Computed values

Task: estimate the DFT-r2SCAN result for AuSn2 (Pbca, #61).
Answer: N(EF) including spin-orbit coupling 0.31 per eV per atom

Q: What does r2SCAN+rVV10 give for InAlSe3 (Cmc2_1, #36) (T/K = 600)?
A: The median group velocity of heat-carrying phonons along the direction of highest thermal conductivity is 1.6 km s⁻¹ and the median τ of heat-carrying phonons along the κ_max direction is 9.4 ps.

Task: estimate the DFT-HSE06 result for Hf 4f7/2 core-level photoemission in C49 hafnium disilicide.
Answer: binding energy EB (EF = 0) 14.67 eV

Q: What does DFT-r2SCAN give for BeSnP2 (I-42d, #122) (remark: signs depend on the cell's orientation)?
A: The linear electro-optic coefficient r63 is -1.26 pm/V and the linear electro-optic coefficient r41 is -0.82 pm/V.